Calculated properties

| Formula | Symmetry | Theory | Modulus of rigidity [GPa] | Elastic modulus [GPa] | Poisson's ratio ν | Theoretical density [g/cc] | B [GPa] | Elastic anisotropy index Aᵁ |
|---|---|---|---|---|---|---|---|---|
| calcium rhodium gallium germanide CaRh$_3$GaGe | P-6m2, No. 187 | r²SCAN | 74.0 | 190 | 0.28 | 7.95 | 142 | 0.16 |
| Au$_2$CLa$_6$O | P2$_1$/c, No. 14 | r²SCAN | 24.5 | 65.8 | 0.34 | 7.97 | 69.2 | 0.13 |